Relaxed structures from a DFT study of Sn on Ga's site at the Ga core of the Frank partial of vacancy type in GaAs (F-43m)

They can include metastable forms and reference structures, such as a clean host or a free molecule. Learned potentials proposed many of the starting structures, and made any amorphous part.

The defect in the dipole's cell (As308Ga307Sn, net moment 1 μB), relaxed in r2SCAN:
616
Lattice="21.3215 -21.2769 -1.8854 20.0624 21.2769 1.9412 0 0 16.0337" pbc="T T T"
As 23.971 -11.871 0.05
Ga 26.29 -11.036 0.028
As 26.294 -8.576 0.033
Ga 28.544 -7.609 0.008
As 33.074 -7.465 0.032
Ga 7.864 -6.639 0.043
As 28.537 -5.193 0.022
Ga 23.994 -4.539 0.041
As 7.914 -4.17 0.031
Ga 30.685 -4.012 0.036
As 35.295 -3.735 0.049
Ga 10.277 -3.616 -0.032
Ga 3.355 -2.955 0.03
As 24.017 -2.107 0.039
Sn 29.539 -1.684 0.041
Ga 26.277 -1.248 0.019
As 3.499 -0.47 0.042
As 37.723 -0.351 0.049
As 19.11 -18.339 0.091
Ga 21.496 -17.576 0.094
As 21.585 -15.114 0.072
Ga 23.942 -14.335 0.06
Ga 16.951 -14.094 0.077
As 17.001 -11.631 0.07
Ga 19.347 -10.947 0.065
Ga 12.428 -10.401 0.077
As 19.375 -8.499 0.062
As 12.443 -7.947 0.089
Ga 21.696 -7.756 0.052
Ga 14.811 -7.389 0.059
Ga 35.277 -6.266 0.051
As 21.698 -5.314 0.053
As 14.842 -4.958 0.061
Ga 17.187 -4.328 0.067
Ga 37.651 -2.848 0.055
As 17.229 -1.91 0.089
Ga 19.539 -1.171 0.069
Ga 12.698 -0.593 0.093
Ga 14.955 2.116 0.216
As 12.599 1.738 0.868
Ga 9.473 7.564 1.786
As 7.359 6.183 1.938
As 14.094 7.651 1.923
As 9.534 10.022 1.875
As 16.308 11.024 1.949
Ga 11.689 11.323 1.911
Ga 27.46 -14.29 2.035
As 27.474 -11.788 2.04
Ga 29.688 -10.63 2.015
As 29.761 -8.167 2.033
Ga 25.148 -7.763 2.039
As 25.147 -5.311 2.038
Ga 27.411 -4.396 2.034
As 4.506 -3.834 2.032
Ga 6.894 -3.165 2.033
As 7.172 -0.652 2.023
As 34.096 -0.302 2.046
Ga 4.814 0.319 2.021
As 22.984 1.183 2.046
Ga 25.3 1.945 2.034
As 4.969 2.82 2.01
As 32.172 3.507 2.035
Ga 7.375 3.607 2.017
Ga 34.556 4.047 2.027
As 25.302 4.353 2.024
As 18.537 4.524 2.044
Ga 27.646 4.926 2.021
Ga 20.825 5.304 2.026
As 34.657 6.53 2.013
As 27.724 7.36 2.004
As 20.845 7.743 1.993
Ga 30.101 7.867 2.007
Ga 23.16 8.479 1.996
Ga 16.338 8.582 1.962
As 30.122 10.323 1.998
As 23.187 10.923 1.981
Ga 25.527 11.604 1.988
Ga 18.613 11.866 1.964
As 25.562 14.052 1.977
As 18.638 14.322 1.955
Ga 20.978 15.105 1.965
As 21.047 17.565 1.958
As 22.682 -18.405 2.102
Ga 17.943 -17.487 2.095
As 25.119 -15.146 2.067
As 18.065 -15.008 2.081
Ga 20.425 -14.275 2.078
As 20.48 -11.812 2.068
As 13.545 -11.333 2.071
Ga 22.816 -11.043 2.056
Ga 15.898 -10.714 2.074
As 22.839 -8.586 2.053
As 15.919 -8.265 2.074
As 8.957 -7.566 2.054
Ga 18.266 -7.623 2.068
Ga 11.306 -6.962 2.064
Ga 31.908 -6.826 2.057
As 18.288 -5.187 2.072
As 11.321 -4.479 2.07
Ga 20.601 -4.456 2.061
As 31.947 -4.316 2.077
Ga 13.729 -4.114 2.066
Ga 34.088 -2.935 2.054
As 20.654 -2.019 2.067
As 27.625 -1.956 2.063
As 13.697 -1.718 2.075
Ga 22.946 -1.241 2.056
Ga 16.073 -1.075 2.082
Ga 38.96 0.458 2.052
Ga 31.939 1.031 2.073
As 16.255 1.315 2.093
Ga 18.521 2.094 2.062
Ga 13.995 5.258 2.127
As 11.57 4.743 2.536
As 12.743 1.498 3.385
As 10.85 6.88 3.662
Ga 12.899 8.273 3.905
As 12.894 10.705 3.924
As 15.151 14.247 3.943
As 17.509 17.599 3.949
As 19.975 20.878 3.949
Ga 26.275 -11.037 4.045
As 26.282 -8.577 4.046
As 12.446 -7.935 4.045
Ga 28.516 -7.585 4.03
As 28.512 -5.187 4.039
Ga 30.565 -3.868 4.04
Ga 3.356 -2.958 4.028
Ga 29.524 -1.697 3.996
As 3.504 -0.475 4
Ga 1.167 0.398 3.996
As 30.548 0.495 4.034
Ga 35.378 0.518 4.044
Ga 15.04 2.111 4.028
As 8.553 2.614 4.045
As 35.624 3.052 4.034
Ga 3.75 3.653 3.996
As 28.736 4.111 4.041
As 21.913 4.455 4.038
Ga 31.122 4.492 4.049
Ga 24.221 5.191 4.042
Ga 17.431 5.347 4.045
As 31.208 6.947 4.021
Ga 33.574 7.485 4.021
As 24.271 7.621 4
As 17.439 7.78 3.986
Ga 26.611 8.276 3.988
Ga 19.735 8.587 3.997
As 26.641 10.71 3.986
As 19.749 11.035 3.975
Ga 29.014 11.252 4
Ga 15.132 11.768 3.952
Ga 22.075 11.797 3.982
As 22.12 14.254 3.972
Ga 24.474 14.969 3.983
Ga 17.469 15.13 3.956
Ga 19.877 18.4 3.958
As 19.112 -18.341 4.103
Ga 21.497 -17.581 4.107
As 21.582 -15.117 4.085
Ga 23.938 -14.34 4.075
Ga 16.944 -14.104 4.082
As 23.962 -11.875 4.063
As 17 -11.64 4.075
Ga 19.346 -10.949 4.072
Ga 12.434 -10.389 4.06
As 19.377 -8.5 4.07
Ga 21.7 -7.756 4.06
As 33.09 -7.49 4.057
Ga 14.81 -7.369 4.085
Ga 7.856 -6.635 4.058
Ga 35.283 -6.269 4.06
As 21.707 -5.313 4.061
As 14.834 -4.932 4.094
Ga 24.006 -4.542 4.05
Ga 17.184 -4.324 4.077
As 7.899 -4.162 4.062
As 35.297 -3.739 4.058
Ga 37.651 -2.849 4.067
As 24.041 -2.109 4.063
As 17.23 -1.906 4.069
Ga 19.539 -1.164 4.063
Ga 26.302 -1.241 4.097
Ga 12.701 -0.786 4.134
As 37.724 -0.352 4.056
Ga 8.245 0.113 4.147
As 26.394 1.143 4.053
As 19.558 1.266 4.093
Ga 21.858 2.021 4.052
As 15.171 4.503 4.087
Ga 10.266 -3.641 4.176
Ga 11.027 3.09 4.25
As 10.347 -1.222 4.815
Ga 28.617 1.817 4.796
Ga 9.56 7.322 5.788
As 9.599 9.87 5.833
As 7.348 6.146 5.901
As 13.995 7.521 5.939
Ga 11.692 11.292 5.932
Ga 27.494 -14.31 6.048
As 27.489 -11.803 6.036
Ga 29.718 -10.67 5.958
As 29.776 -8.192 6.005
Ga 31.894 -6.787 6.039
Ga 27.416 -4.377 6.044
As 31.898 -4.272 6.044
As 4.47 -3.849 6.041
As 27.752 -1.948 6.039
As 34.135 -0.334 6.049
Ga 4.666 0.34 6.03
Ga 31.941 0.874 6.038
Ga 25.222 1.916 6.043
As 4.952 2.822 5.999
As 32.157 3.415 6.032
Ga 7.375 3.6 6.018
Ga 34.529 4.025 6.035
As 25.34 4.344 6.03
Ga 27.671 5.058 6.023
Ga 20.807 5.295 6.042
As 34.649 6.513 6.026
As 27.71 7.456 6.011
As 20.857 7.736 5.998
Ga 30.103 7.89 6.017
Ga 16.25 8.514 5.98
Ga 23.169 8.482 6.002
As 30.13 10.342 6.008
As 23.188 10.923 5.989
As 16.284 10.978 5.962
Ga 25.532 11.585 5.996
Ga 18.592 11.843 5.975
As 25.561 14.039 5.99
As 18.629 14.306 5.963
Ga 20.971 15.096 5.972
As 21.046 17.559 5.963
As 22.694 -18.404 6.114
Ga 17.938 -17.487 6.102
As 25.137 -15.147 6.075
As 18.06 -15.007 6.09
Ga 20.42 -14.274 6.086
As 20.477 -11.811 6.077
As 13.535 -11.313 6.077
Ga 22.812 -11.04 6.067
Ga 15.896 -10.727 6.079
As 22.84 -8.582 6.064
As 15.922 -8.283 6.076
Ga 25.149 -7.756 6.051
As 8.97 -7.57 6.061
Ga 18.265 -7.627 6.075
Ga 11.355 -7.09 6.077
As 25.154 -5.305 6.052
As 18.287 -5.193 6.077
As 11.407 -4.662 6.083
Ga 20.6 -4.459 6.067
Ga 13.741 -4.009 6.101
Ga 6.836 -3.166 6.064
Ga 34.077 -2.949 6.056
As 20.635 -2.025 6.076
As 13.844 -1.565 6.142
Ga 22.94 -1.254 6.07
Ga 16.191 -1.032 6.088
As 6.922 -0.636 6.083
Ga 38.969 0.454 6.062
As 22.941 1.172 6.054
As 16.053 1.37 6.134
Ga 18.385 2.111 6.08
As 18.507 4.537 6.07
Ga 13.898 5.073 6.073
As 12.109 3.428 6.383
As 10.377 -1.186 7.341
Ga 28.621 1.825 7.272
As 10.707 6.854 7.844
Ga 12.833 8.191 7.939
As 12.881 10.651 7.94
Ga 26.288 -11.037 8.045
As 26.292 -8.579 8.049
Ga 28.54 -7.613 8.024
As 33.074 -7.46 8.048
As 28.52 -5.205 8.038
As 7.914 -4.169 8.048
Ga 10.276 -3.616 7.985
Ga 3.357 -2.955 8.047
Ga 26.368 -1.223 8.039
Ga 8.331 0.209 7.963
Ga 1.167 0.4 8.035
As 30.543 0.496 8.036
As 26.404 1.157 8.035
As 8.585 2.821 8.045
As 35.62 3.047 8.038
Ga 3.771 3.654 8.005
As 28.737 4.122 8.01
As 21.92 4.454 8.041
Ga 31.125 4.484 8.017
Ga 24.224 5.194 8.016
As 31.209 6.943 8.017
Ga 33.57 7.498 8.023
As 24.268 7.624 8.013
As 17.448 7.779 7.981
Ga 26.609 8.272 8.032
Ga 19.741 8.584 7.992
As 26.637 10.706 8.012
As 19.75 11.032 7.98
Ga 29.008 11.252 8.01
Ga 15.113 11.753 7.958
Ga 22.074 11.792 7.99
As 15.147 14.24 7.954
As 22.112 14.247 7.98
Ga 24.46 14.959 7.987
Ga 17.467 15.127 7.965
As 17.512 17.599 7.958
Ga 19.884 18.403 7.966
As 20.001 20.881 7.957
As 19.11 -18.34 8.106
Ga 21.496 -17.577 8.11
As 21.584 -15.114 8.089
Ga 23.941 -14.335 8.076
Ga 16.946 -14.098 8.093
As 23.97 -11.872 8.066
As 17.001 -11.633 8.087
Ga 19.347 -10.946 8.081
Ga 12.428 -10.401 8.093
As 19.379 -8.497 8.079
As 12.443 -7.947 8.106
Ga 21.701 -7.751 8.069
Ga 14.811 -7.389 8.075
Ga 7.863 -6.638 8.06
Ga 35.276 -6.263 8.068
As 21.71 -5.306 8.07
As 14.843 -4.958 8.077
Ga 24.011 -4.538 8.058
Ga 17.188 -4.327 8.083
Ga 30.566 -3.878 8.051
As 35.287 -3.735 8.066
Ga 37.645 -2.849 8.072
As 24.097 -2.104 8.056
As 17.225 -1.909 8.106
Ga 29.541 -1.7 8.054
Ga 19.533 -1.169 8.085
Ga 12.694 -0.591 8.111
As 3.5 -0.47 8.059
As 37.717 -0.353 8.065
Ga 35.367 0.515 8.061
As 19.563 1.261 8.054
Ga 21.86 2.021 8.057
As 15.111 4.519 8.117
Ga 17.386 5.349 8.079
Ga 14.952 2.116 8.233
Ga 10.732 4.347 8.161
As 12.596 1.741 8.889
Ga 9.474 7.564 9.802
As 14.098 7.646 9.941
As 9.535 10.022 9.891
Ga 11.687 11.327 9.928
Ga 29.688 -10.627 10.03
As 29.763 -8.165 10.046
Ga 27.418 -4.384 10.044
As 4.506 -3.834 10.049
As 7.173 -0.652 10.04
Ga 4.815 0.319 10.038
Ga 31.88 0.996 10.044
As 4.969 2.82 10.027
As 32.16 3.479 10.034
Ga 7.376 3.608 10.034
Ga 34.544 4.035 10.039
As 25.3 4.362 10.038
Ga 27.647 4.924 10.035
Ga 20.824 5.306 10.043
As 7.36 6.184 9.955
As 34.652 6.522 10.028
As 27.724 7.359 10.021
As 20.845 7.745 10.01
Ga 30.1 7.871 10.021
Ga 23.159 8.481 10.014
Ga 16.34 8.581 9.98
As 30.122 10.326 10.014
As 23.187 10.924 9.999
As 16.31 11.023 9.967
Ga 25.526 11.605 10.004
Ga 18.615 11.865 9.981
As 25.562 14.053 9.994
As 18.641 14.321 9.972
Ga 20.98 15.104 9.983
As 21.05 17.564 9.975
As 22.682 -18.405 10.119
Ga 17.943 -17.486 10.109
As 25.119 -15.146 10.083
As 18.065 -15.008 10.097
Ga 20.426 -14.274 10.094
Ga 27.46 -14.289 10.051
As 20.48 -11.811 10.084
As 27.474 -11.787 10.056
As 13.546 -11.332 10.087
Ga 22.816 -11.041 10.073
Ga 15.898 -10.713 10.09
As 22.842 -8.584 10.07
As 15.92 -8.264 10.09
Ga 25.151 -7.761 10.057
As 8.956 -7.565 10.071
Ga 18.268 -7.621 10.084
Ga 11.306 -6.963 10.08
Ga 31.896 -6.79 10.055
As 25.154 -5.309 10.06
As 18.291 -5.185 10.087
As 11.32 -4.479 10.086
Ga 20.605 -4.453 10.075
As 31.899 -4.278 10.057
Ga 13.729 -4.113 10.083
Ga 6.894 -3.165 10.051
Ga 34.061 -2.933 10.061
As 20.664 -2.016 10.07
As 27.734 -1.953 10.053
As 13.694 -1.718 10.091
Ga 22.964 -1.243 10.051
Ga 16.068 -1.074 10.097
As 34.074 -0.303 10.057
Ga 38.961 0.457 10.065
As 22.987 1.183 10.06
As 16.253 1.316 10.109
Ga 25.298 1.955 10.051
Ga 18.52 2.096 10.079
As 18.536 4.525 10.061
Ga 13.996 5.255 10.145
As 11.571 4.741 10.553
As 12.742 1.499 11.403
As 10.85 6.879 11.678
Ga 12.9 8.27 11.92
As 12.897 10.701 11.935
Ga 28.516 -7.585 12.041
As 33.089 -7.489 12.045
Ga 3.356 -2.958 12.045
Ga 26.303 -1.243 12.014
As 3.504 -0.475 12.017
Ga 1.167 0.399 12.012
Ga 35.378 0.519 12.045
Ga 15.039 2.11 12.045
As 35.625 3.052 12.045
Ga 3.75 3.654 12.012
Ga 31.123 4.492 12.042
As 31.209 6.947 12.03
Ga 33.574 7.486 12.034
As 24.271 7.621 12.018
As 17.44 7.779 12.004
Ga 26.61 8.276 12.002
Ga 19.735 8.587 12.015
As 26.64 10.71 12.002
As 19.749 11.035 11.993
Ga 29.014 11.252 12.016
Ga 15.133 11.768 11.968
Ga 22.076 11.797 12.001
As 15.153 14.247 11.958
As 22.121 14.254 11.99
Ga 24.474 14.969 12
Ga 17.47 15.129 11.972
As 17.511 17.598 11.962
Ga 19.877 18.4 11.973
As 19.976 20.877 11.964
As 19.111 -18.34 12.118
Ga 21.497 -17.58 12.123
As 21.583 -15.117 12.101
Ga 23.938 -14.34 12.091
Ga 16.95 -14.099 12.099
As 23.962 -11.875 12.08
As 17.003 -11.636 12.091
Ga 26.276 -11.037 12.061
Ga 19.348 -10.947 12.089
Ga 12.435 -10.389 12.076
As 26.282 -8.577 12.064
As 19.379 -8.499 12.086
As 12.446 -7.935 12.061
Ga 21.701 -7.755 12.076
Ga 14.81 -7.369 12.1
Ga 7.857 -6.635 12.076
Ga 35.282 -6.268 12.072
As 21.708 -5.312 12.078
As 28.513 -5.188 12.052
As 14.834 -4.932 12.11
Ga 24.006 -4.541 12.065
Ga 17.184 -4.324 12.092
As 7.899 -4.163 12.08
Ga 30.565 -3.87 12.058
As 35.296 -3.738 12.057
Ga 37.65 -2.848 12.075
As 24.041 -2.108 12.062
As 17.23 -1.905 12.079
Ga 29.525 -1.699 12.06
Ga 19.54 -1.164 12.066
As 37.724 -0.352 12.067
As 30.554 0.492 12.059
As 26.397 1.141 12.06
As 19.559 1.266 12.108
Ga 21.86 2.021 12.066
As 8.553 2.614 12.063
As 28.737 4.109 12.059
As 15.171 4.502 12.106
As 21.913 4.455 12.053
Ga 24.221 5.191 12.06
Ga 17.432 5.346 12.063
Ga 10.266 -3.641 12.193
Ga 12.7 -0.786 12.151
Ga 8.245 0.113 12.165
Ga 11.026 3.091 12.27
As 10.347 -1.222 12.833
Ga 28.622 1.812 12.807
Ga 9.56 7.322 13.803
As 9.599 9.871 13.848
As 7.348 6.146 13.917
Ga 11.691 11.294 13.936
Ga 29.717 -10.673 13.974
As 29.773 -8.195 14.019
Ga 31.905 -6.823 14.039
As 31.946 -4.309 14.027
As 27.646 -1.952 14.028
Ga 4.666 0.34 14.047
Ga 31.998 0.919 14.015
As 4.952 2.822 14.016
As 32.171 3.446 14.031
Ga 7.375 3.6 14.035
Ga 34.543 4.038 14.047
As 25.343 4.337 14.045
Ga 27.67 5.062 14.037
As 34.655 6.522 14.042
As 13.995 7.521 13.955
As 27.71 7.459 14.026
As 20.858 7.735 14.016
Ga 30.105 7.886 14.031
Ga 16.25 8.514 13.998
Ga 23.169 8.48 14.021
As 30.13 10.339 14.024
As 23.189 10.922 14.007
As 16.284 10.978 13.979
Ga 25.532 11.585 14.013
Ga 18.592 11.843 13.992
As 25.561 14.038 14.007
As 18.629 14.306 13.98
Ga 20.971 15.097 13.989
As 21.046 17.559 13.979
As 22.693 -18.404 14.131
Ga 17.941 -17.485 14.119
As 25.137 -15.147 14.092
As 18.062 -15.005 14.106
Ga 20.422 -14.273 14.103
Ga 27.494 -14.311 14.064
As 20.478 -11.81 14.094
As 27.488 -11.804 14.053
As 13.535 -11.312 14.094
Ga 22.812 -11.041 14.084
Ga 15.897 -10.727 14.095
As 22.838 -8.583 14.081
As 15.921 -8.283 14.093
Ga 25.146 -7.758 14.069
As 8.971 -7.572 14.077
Ga 18.264 -7.627 14.091
Ga 11.355 -7.091 14.093
As 25.148 -5.307 14.074
As 18.284 -5.193 14.093
As 11.407 -4.663 14.1
Ga 20.597 -4.461 14.081
Ga 27.411 -4.389 14.054
Ga 13.742 -4.01 14.117
As 4.469 -3.849 14.058
Ga 6.835 -3.166 14.081
Ga 34.101 -2.949 14.064
As 20.625 -2.027 14.08
Ga 22.922 -1.251 14.065
Ga 16.195 -1.033 14.103
As 6.922 -0.636 14.101
As 34.156 -0.331 14.059
Ga 38.969 0.456 14.075
As 22.943 1.174 14.069
Ga 25.231 1.906 14.06
Ga 18.387 2.11 14.096
As 18.508 4.535 14.087
Ga 13.898 5.073 14.091
Ga 20.808 5.293 14.059
As 13.848 -1.566 14.157
As 16.055 1.369 14.151
As 12.109 3.429 14.402
Ga 28.615 1.836 15.283
As 10.378 -1.186 15.359
As 10.706 6.858 15.859
Ga 8.332 0.209 15.98
As 30.647 0.643 16.05
Ga 3.77 3.654 16.022
As 28.735 4.129 16.026
Ga 31.127 4.484 16.035
Ga 24.228 5.187 16.033
As 31.211 6.943 16.034
Ga 33.572 7.5 16.04
As 24.27 7.618 16.03
As 17.448 7.779 15.998
Ga 12.832 8.195 15.953
Ga 26.609 8.271 16.049
Ga 19.741 8.584 16.009
As 12.877 10.656 15.95
As 26.638 10.705 16.028
As 19.749 11.031 15.997
Ga 29.009 11.249 16.026
Ga 15.112 11.754 15.973
Ga 22.074 11.792 16.007
As 15.145 14.241 15.968
As 22.111 14.247 15.997
Ga 24.46 14.958 16.004
Ga 17.466 15.128 15.98
As 17.511 17.6 15.971
Ga 19.883 18.404 15.981
As 20 20.881 15.973
Ga 1.165 0.4 16.052
Ga 35.377 0.523 16.078
As 26.406 1.138 16.056
As 19.564 1.259 16.07
Ga 21.861 2.018 16.073
As 8.585 2.821 16.062
As 35.622 3.054 16.056
As 15.112 4.519 16.134
As 21.922 4.452 16.058
Ga 17.387 5.349 16.096
Ga 10.731 4.352 16.177
